Simulation summary

Calculations on Sn(NMe2)4 adsorbed on bare amorphous InGaZnO4 (coverage 0.86 per nm², intact) with r2SCAN+rVV10 (remark: one small patch, and a learned potential made the glass) yield a maximum adsorption-induced C–H bond length change of -0.015 Å.